With HSE06, we obtain for tetragonal rubidium thallium fluoride (Rb$_4$TlF$_5$) [I4, tetragonal] a calculated smallest direct gap of 5.905 eV.